Calculated properties

Q: What does DFT (r2SCAN) give for H at an interstitial site in amorphous In-Ga-Zn oxide (In:Ga:Zn = 3:2:1 at. ratio) (mean across sites) (remark: a learned potential made the glass; not checked against measurements; leaves out levels buried in the valence band, so may be too shallow; some of its traps are shallow in r2SCAN, and may ionise in a larger cell)?
A: The filled Kohn-Sham defect level relative to the conduction band minimum (charge -1, as a hydroxyl beside two trapped electrons) is -0.19 eV.

Q: What does r2SCAN+rVV10 give for a free-standing (111) slab of monoclinic (P21/c) ZrO2 with 5 cation layers (exchange of one O for 2 F on both faces, 4 per face per 49 Å² cell) (remark: not checked against measurements)?
A: The mean bond length of surface oxygen with 3 cation neighbours is 2.07 Å, the average q_Bader of surface O bound to 3 cations is -1.28 e, the mean bond length of surface oxygen with 4 cation neighbours is 2.23 Å and the average q_Bader of surface O bound to 4 cations is -1.35 e.

Task: estimate the r2SCAN on r2SCAN+rVV10 geometries result for a free-standing (100) slab of tetragonal (P42/nmc) HfO2 with 8 cation layers (orientation given for a 3.6 × 3.6 × 5.2 Å bulk cell, each surface carrying 4 adsorbed H2O per 37 Å²) (remark: not checked against measurements; it may have no barrier to the lower form; only metastable).
Answer: formation energy relative to monoclinic P21/c bulk and gas-phase H2O at 0 K -7.7 meV per cation

Q: What does transition-state theory on rev-vdW-DF2//r2SCAN+rVV10 give for bis(2,4-dimethylpentadienyl)ruthenium adsorbed on OH-terminated a-WO3 (4.1 OH/nm²) as a model for tungsten native oxide (1.46 nm² supercell) (remark: not checked against measurements; one patch of a glass that a learned potential made)?
A: The Arrhenius parameter E_a of molecular desorption at 250 °C is 0.88 eV, the base-10 logarithm of the rate constant for desorption of the intact molecule in s⁻¹ at 150 °C is 7.4, the base-10 logarithm of the rate constant for desorption of the intact molecule in s⁻¹ at 250 °C is 9.4, the base-10 logarithm of the rate constant for desorption of the intact molecule in s⁻¹ at 350 °C is 10.7 and the base-10 logarithm of the rate constant for desorption of the intact molecule in s⁻¹ at 450 °C is 11.7.

Q: What does DFT (r2SCAN) give for the Ni_Ti defect in cubic titanium mononitride (#225) (remark: not checked against measurements; may not be converged with the cell's size)?
A: The E_sol(Ni), μ_Ni = E_bulk(Ni), μ_Ti = E_bulk(Ti) is 4.22 eV.

Q: What does BEEF-vdW on rescaled rev-vdW-DF2 geometries give for Rh in place of one Mo atom 1.1 Å below the Si-terminated tetragonal MoSi2(112) surface (remark: the same calculation in rev-vdW-DF2 missed its lab check on pure metals)?
A: The substitution energy of Rh for Mo relative to bulk Rh and bulk Mo is -0.23 eV and the impurity segregation energy, E(this site) − E(same site type 5.0 Å deep) is -0.72 eV.

Q: What does DFT (PBEsol) give for Y-doped monoclinic Hf0.5Zr0.5O2 (P21/c) with Y on 6.25% of cation sites and charge-compensating vacancies on 1.56% of O sites (Hf15Zr15Y2O63 SQS supercell, one configuration, matched to the polar phase's (001) plane at +1% biaxial strain, own lowest-energy orientation) (remark: not checked against measurements)?
A: The smallest pseudocubic lattice constant is 5.100 Å, the length of the middle pseudocubic axis is 5.264 Å and the longest pseudocubic lattice constant is 5.306 Å.

Q: What does a collision-limit estimate on CCSD(T)//PBE0-D3(BJ) give for the gas-phase reaction Zn(OiPr)2 → Zn(OiPr) + OiPr (remark: not checked against measurements)?
A: The log10 k_∞ (s⁻¹), upper bound, 200 °C is -22.0, the log10 k_∞ (s⁻¹), upper bound, 300 °C is -14.7 and the log10 k_∞ (s⁻¹), upper bound, 400 °C is -9.5.

Task: estimate the hybrid DFT (HSE06) result for the Pd_W defect in 2H-tungsten(IV) selenide (#194) (remark: a charge may not be stable).
Answer: lowest stable defect charge state -2 e

Q: What does PBE0-D3(BJ)//ωB97X-D3(BJ) give for the gas-phase dissociative ionization e⁻ + Si(NMe2)(OMe)3 → Si(OMe)3⁺ + NMe2 + 2 e⁻ (remark: not checked against measurements)?
A: The thermochemical threshold at 0 K is 10.32 eV.

Q: What does RPBE + Boltzmann transport give for 6R-CaSi2 (R-3m) (remark: the same calculation in r2SCAN missed its lab check)?
A: The electron mean free path λ along a at 295 K, from the ρλ product and the phonon-limited resistivity is 12.8 nm, the electron mean free path in the c direction at 295 K, as the ρλ product over the electron-phonon resistivity is 26.0 nm, the a-axis electron mean free path at 295 K (current-weighted average) is 14.6 nm and the current-weighted electron mean free path along the c axis at 295 K is 29.5 nm.

Task: estimate the ωB97M-V//PBE0-D3(BJ) result for the gas-phase reaction LaBr2 → LaBr + Br (remark: not checked against measurements; spin-contaminated; a ground state's spin is unsure).
Answer: bond dissociation enthalpy at 298 K 435.0 kJ/mol, ΔG_r at 298 K and 1 bar 404 kJ/mol, ΔG_r at 500 K and 1 bar 381 kJ/mol and ΔG_r at 700 K and 1 bar 359 kJ/mol

Task: estimate the HSE06 on r2SCAN geometries result for a Zn atom (bonded to 4 O; 3.49 Å from the defect) at an O vacancy (charge 0; the missing O was bonded to 1 In, 1 Ga and 1 Zn; nearest metals In at 1.4 Å, Ga at 1.4 Å, Zn at 2.6 Å, Zn at 3.4 Å and Zn at 3.5 Å) in amorphous InGaZnO4 with a low mass density of 5.24 g cm⁻³ (remark: such values missed their lab check; a learned potential made the glass).
Answer: ⁶⁷Zn NMR quadrupolar coupling parameter C_Q -23.3 MHz

Q: What does PBE0-D3(BJ)//ωB97X-D3(BJ) give for the gas-phase dissociation RhCp(C2Me2) → RhCp + MeC≡CMe (C2Me2: 2-butyne) (remark: not checked against measurements)?
A: The bond strength (BDE, 0 K) is 2.59 eV.

Task: estimate the scalar-relativistic r2SCAN result for an isolated system of one neutral silver atom and one neutral tin atom (most stable electronic state found).
Answer: energy of the next electron configuration found above the lowest at 0.35 Å separation 0.31 eV, energy of the next electron configuration found above the lowest at 0.4 Å separation 0.49 eV, energy of the next electron configuration found above the lowest at 0.45 Å separation 0.63 eV, energy of the next electron configuration found above the lowest at 0.5 Å separation 0.13 eV, energy of the next electron configuration found above the lowest at 0.7 Å separation 0.89 eV and energy of the next electron configuration found above the lowest at 1 Å separation 0.35 eV

Q: What does r2SCAN+rVV10 give for a C atom (in C7H10Pt; bonded to H and 2 C, and to 2 Co of the surface) of reacted Pt(MeCp)Me3 (split into C7H10Pt (on Co) and 2 × CH3 (on Co)) on bare (0001)-oriented cobalt surface (adsorbed at an areal density of 1.19/nm²) (remark: other products may be lower)?
A: The carbon–hydrogen bond length is 1.13 Å, the length of the shortest carbon–carbon bond is 1.47 Å, the maximum bond distance r_max(C–C) is 1.48 Å, the d_min(C_ads–Co_surf) is 2.15 Å, the length of the longest bond from carbon to surface cobalt is 2.23 Å and the z coordinate relative to the highest non-hydrogen atom of the slab without adsorbate is 2.0 Å.